Computed values

[r2SCAN+rVV10] clean (0001) surface of cobalt, reaction Ru(EtCp)2 → C14H17Ru* + H* (by C-H scission; Ru(EtCp)2 = bis(ethylcyclopentadienyl)ruthenium) at a full inhibitor layer of butanethiol (bound by BuSH → C4H9S* + ½ H2; 6.1 per nm²), less one molecule per cell,, supercell area of 1.47 nm² (remark: an unconfirmed saddle): Bader charge on the reacting Co atom in the transition state = 0.14 e, Bader charge on the reacting C atom in the transition state = -0.18 e, Bader charge on the reacting H atom in the transition state = -0.16 e